Computed values

Q: What does RPBE//r2SCAN+rVV10 give for the reaction Sn* + 4 F* + 3 SiH4(g) → Sn vacancy + SnH3F(g) + 3 SiH3F(g) at a top Sn atom (originally bonded to 6 F) on SnF₄(001) slab (1.65 nm² cell) (remark: r2SCAN+rVV10 missed its lab check on which materials etch)?
A: The ΔE_rxn per atom removed (overall reaction) is -0.64 eV.

Q: What does rev-vdW-DF2//r2SCAN+rVV10 give for the reaction Zr* + 4 F* + 3 Zn(C2H5)2(g) → Zr vacancy + ZrF(C2H5)3(g) + 3 ZnF(C2H5)(g) at a top Zr atom (originally bonded to 6 F) on ZrF₄ (β polymorph), (1̄11) surface (1.80 nm² cell) (remark: r2SCAN+rVV10 missed its lab check on which materials etch)?
A: The ΔE_rxn per atom removed (overall reaction) is 5.68 eV.

Task: estimate the ωB97M-V//r2SCAN+rVV10 result for the reaction Hf* + 4 F* + 4 H2O(g) → Hf vacancy + Hf(OH)4(g) + 4 HF(g) at a top Hf atom (originally bonded to 6 F; already out on the surface, 6.3 Å from its lattice site) on fluorinated monoclinic HfO2(-111), with 18.3 F per nm² (in a rebuilt form of the surface, 1.31 nm² cell) (remark: r2SCAN+rVV10 missed its lab check on which materials etch; the surface has many rebuilt forms, and lower ones may exist; the surface is metastable, as it has a lower form).
Answer: ΔE_rxn per atom removed (overall reaction) 4.71 eV

Task: estimate the r2SCAN+rVV10 result for the reaction In* + 3 F* + 2 THF(g) → In vacancy + InF3(THF)2(g) at a top In atom (originally bonded to 6 F) on InF₃(011̄2) slab (1.17 nm² cell) (remark: not checked against measurements).
Answer: ΔE_rxn per atom removed (overall reaction) 2.62 eV